Calculated properties

At the PBEsol level, a neutral vacant Fe site in Fe1 La1 Mn1 Si2 (space group I$\bar{4}$m2, tetragonal) (25-atom cell, μ$_i$ = μ$_i$(pure element)) shows a formation enthalpy of 2.15 eV.
According to LDA, Bi substituting for Pd (site 1 of 2) in Pd3NiSe4 (space group P42/m) (1 in 12) has a DOS near E$_F$ (about ±0.4 eV) of 0.334 states/eV per atom.
According to PET-OMat-S (machine-learned potential), Co5 Fe1 Mn6 (space group Immm, orthorhombic) has an arithmetic mean of the Voigt and Reuss shear moduli of 95.80 GPa, a Young's modulus E in the Hill approximation of 237.8 GPa, a Poisson's ratio (Hill) of 0.241, a polycrystalline longitudinal elastic wave velocity v$_l$ of 5.857 km s⁻¹, a S-wave velocity of the polycrystalline material of 3.420 km s⁻¹ and a Debye characteristic temperature from elastic data of 500.4 K.
At the AM05 level, the As1 Ga3 N1 P1(010) surface (space group Imm2, orthorhombic) (7.4 Å thin film) (remark: doubtful: it includes the strain energy of another functional's geometry) shows a surface energy of 0.65 J/m2.
At the MS0 level, Cd substituting for Bi (site 3 of 4) in Bi4Sb2S2Te7 (space group P1) (1 in 8) (remark: doubtful: it includes the strain energy of another functional's geometry) shows a substitution energy E$_{sub}$ of 0.02 eV.
According to BEEF-vdW, distrontium cuprate (space group Immm, orthorhombic) has a DOS near E$_F$ (about ±0.4 eV) of 0.132 states/eV per atom.
According to vdW-DF2, Mg1 Ni1 Sc1 (space group P4/mmm, tetragonal) has a DOS near E$_F$ (about ±0.2 eV) of 0.746 states/eV per atom.
At the HSE06 level, a neutral Al-on-Ga antisite (site 2 of 4) in In3Ga4AlN8 (space group Pm) (32-atom cell) shows a theoretical width of the largest electronic gap close to E$_F$ of 1.988 eV and a theoretical highest occupied to lowest unoccupied eigenvalue gap of 1.988 eV.
According to rVV10, a neutral Te-on-S antisite (site 5 of 7) in Mo4S7Te (space group Cm) (24-atom cell, from the pure elements) has a formation enthalpy of 1.24 eV.
According to r2SCAN, double perovskite La$_2$CoPtO$_6$ has an average electron effective mass of 3.19 m0.
According to HSE06, K3ZrTa2O9 (space group P-3m1) has a DOS near E$_F$ (about ±0.4 eV) of 0.347 states/eV per atom.
According to MACE-MPA-0 (machine-learned potential), As3 Ge2 Sb1 Zn2 (space group C2, monoclinic) has an arithmetic mean of the Voigt and Reuss shear moduli of 24.61 GPa, a Young's modulus E in the Hill approximation of 64.78 GPa, a largest normal-mode wavenumber at the simulation cell's Brillouin-zone center of 240.5 cm^-1, a mixing energy relative to ZnGeAs$_2$ and ZnGeSb$_2$ in the I$\bar{4}$2d structure of 10.44 meV atom⁻¹, a Poisson's ratio (Hill) of 0.316 and a polycrystalline longitudinal elastic wave velocity v$_l$ of 4.194 km s⁻¹.
At the r2SCAN level, the Ca2 Rh1(101) surface (space group I4/mcm, tetragonal) (9.2 Å thin film) shows a surface energy of 0.74 J/m2.
At the PET-OMat-S (machine-learned potential) level, the (100) surface of MnB (space group Cmcm) (8.7 Å film) shows a surface energy of 3.27 J/m2.
According to r2SCAN+rVV10+SOC, a neutral vacant Pd site (13-fold site) in Al3 Ga1 Pd4 (space group R3, rhombohedral) (periodic cell with 32 atoms) has a DOS near E$_F$ (about ±0.4 eV) of 0.277 states/eV per atom.
According to PBEsol, Au substituting for Pt (next to 8 Pt and 4 V) in TiVPt6 (space group P4/mmm) (1 in 24) has a substitution energy E$_{sub}$ of 0.86 eV.
According to r2SCAN+rVV10, the Cu1 Mg1 P1(11$\bar{2}$0) surface (space group P6$_3$mc, hexagonal) (9.9 Å thin film) (remark: doubtful: the cells may differ in a second way, such as a distortion that only some of them made, so their differences needn't come from the stated change) has an IP of 4.05 eV.
At the LDA level, In3 S4 Se2 Y3 (space group P1, triclinic) shows a hole effective mass (harmonic mean over directions) of 0.297 m0.
At the WC level, NaMg2AlSe4 (space group I-42m) shows a V/N of 26.6 Å³ per atom.
According to LDA (VWN), Pb3 S1 Se2 (space group P2$_1$/m, monoclinic) has a theoretical minimum direct band gap of 0.272 eV.
According to HSE06, the orthorhombic gadolinium nickelate(100) surface (8.2 Å thin film) (remark: doubtful: the result may owe much to the strain of another method's geometry) has an IP of 6.31 eV.
At the TASK level, As at the N position in Ag1 H4 N1 S4 W1 (space group I$\bar{4}$, tetragonal) (1 of 4 replaced) shows a 50th-percentile optical transition energy of 5.739 eV.
At the HSEsol level, RuIr (space group Cm) shows a DOS near E$_F$ (about ±0.4 eV) of 0.749 states/eV per atom.
At the PBEsol level, the (101) surface of α-TeO2 (space group P41212) (4.1 Å film) shows an average nearest-neighbour interatomic distance of 1.912 Å, a distance between the top and bottom atomic planes of the slab of 3.231 Å and a shortest interatomic distance of 1.893 Å.
At the SG4 level, the Pd5 Te2(100) surface (space group C2/m, monoclinic) (12.4 Å thin film) (remark: doubtful: the cells may differ in a second way, such as a distortion that only some of them made, so their differences needn't come from the stated change) shows a DOS near E$_F$ (about ±0.2 eV) of 0.671 states/eV per atom.
At the PBEsol level, Ta substituting for Ag in chalcopyrite AgAlS2 (space group I-42d) (1 in 10) shows a total spin moment per cell of 3.926 Bohr magnetons and a largest atomic spin magnetic moment of 1.541 Bohr magnetons.
According to r2SCAN, the (100) surface of CaAg3In (space group I4mm) (10.3 Å film) has a surface energy of 0.78 J/m2.
At the PBEsol level, In at the Ag position in Ag2 Al8 Cu3 (space group Cmmm, orthorhombic) (1 of 4 replaced) shows a substitution energy E$_{sub}$ of 1.31 eV.
At the r2SCAN+D3(BJ) level, Ta2Te3 (space group C2/m) shows a DOS near E$_F$ (about ±0.2 eV) of 0.336 states/eV per atom.
According to PBEsol, Ir on a lattice site in aluminum (space group Immm, orthorhombic) (1 of 48 replaced) (remark: doubtful) has a substitution energy E$_{sub}$ of -1.92 eV.
At the PBEsol level, Ir5 Sc1 Ti4 (space group P4/mmm, tetragonal) shows a DOS near E$_F$ (about ±0.2 eV) of 0.824 states/eV per atom.
At the r2SCAN level, As substituting for In in L12 Pt3In (space group Pm-3m) (1 in 8) shows a lattice parameter a of 4.007 Å, an average bond length at the dopant site (12 nearest neighbors) of 2.817 Å and an atomic volume change ΔΩ/Ω$_0$ of -0.562 %.